Calculated properties

In<sub>3</sub>GaTe<sub>10</sub> in Cm; LDA (remark: doubtful: it includes the strain energy of another functional's geometry); mixing enthalpy with respect to Cmc21 Ga<sub>2</sub>Te<sub>5</sub> and Cmc21 In<sub>2</sub>Te<sub>5</sub> 2.573 meV/atom
InGa<sub>3</sub>Te<sub>10</sub> in Cm; rev-vdW-DF2; mixing enthalpy with respect to Cmc21 Ga<sub>2</sub>Te<sub>5</sub> and Cmc21 In<sub>2</sub>Te<sub>5</sub> 4.358 meV/atom